First-principles data

| Crystal | Space group | System | Functional | Result |
|---|---|---|---|---|
| CuPt-ordered Ga₀.₅Al₀.₅As | R3m | +3% uniaxial strain along [0001] | DFT (PBE) | strain-induced change in total energy 7.771 meV/atom; axial stress under uniaxial loading (tensile positive) 3.488 GPa |
| bismuth telluride chloride | P6₃mc | -0.8% biaxial strain in the (0001) plane | r2SCAN+D3(BJ) | strain-induced change in total energy 1.014 meV/atom; avg. in-plane stress (+ = tension) -0.479 GPa |
| SrHgPBr | Pmm2 | +2% uniaxial strain along [010], other dimensions held | MACE-MPA-0+D3(BJ) (machine-learned potential) | strain-induced change in total energy 3.229 meV/atom; axial stress under uniaxial loading (tensile positive) 1.664 GPa |
| ordered Hf₀.₂₅Zr₀.₇₅N | R-3m | -2.25% uniaxial strain along [0001] | PET-OMat-S (machine-learned potential) | strain-induced change in total energy 5.061 meV/atom; axial stress under uniaxial loading (tensile positive) -6.035 GPa |
| ordered Mg₀.₅Zn₀.₅O | P3m1 | -3% uniaxial strain along [11-20] | MACE-MPA-0 (machine-learned potential) | strain-induced change in total energy 4.555 meV/atom; axial stress under uniaxial loading (tensile positive) -4.015 GPa |
| orthorhombic platinum monosilicide | - | -4.5% biaxial strain in the (001) plane, other dimensions held | PET-OMat-S (machine-learned potential) | strain-induced change in total energy 88.48 meV/atom; avg. in-plane stress (+ = tension) -22.85 GPa |
| ordered Co₂Si₀.₇₅Ge₀.₂₅ | Pm | -2% uniaxial strain along [010] | MACE-MPA-0 (machine-learned potential) | strain-induced change in total energy 3.324 meV/atom; axial stress under uniaxial loading (tensile positive) -4.839 GPa |
| ordered SnS₀.₄Se₀.₆ | R-3m | -2% uniaxial strain along [100] | DFT (PBE) | strain-induced change in total energy 1.949 meV/atom; axial stress under uniaxial loading (tensile positive) -1.155 GPa |
| LaScBiAlO₆ | R3 | -2.4% uniaxial strain along [1-100] | PET-OMAD-S (machine-learned potential) | strain-induced change in total energy 3.181 meV/atom; axial stress under uniaxial loading (tensile positive) -3.464 GPa |
| Mn₂CoNi | Pmmm | +2% biaxial strain in the (001) plane, other dimensions held | MEAM (force field) | strain-induced change in total energy 10.46 meV/atom; avg. in-plane stress (+ = tension) 6.910 GPa |
| In₃PSb₂ | I4/mmm | +0.8% uniaxial strain along [001] | PET-OMAD-S (machine-learned potential) | strain-induced change in total energy 0.439 meV/atom; axial stress under uniaxial loading (tensile positive) 0.663 GPa |
| trigonal Te | P3121 | -0.75% biaxial strain in the (10-10) plane | DFT (PBE) | strain-induced change in total energy 0.565 meV/atom; avg. in-plane stress (+ = tension) -0.338 GPa |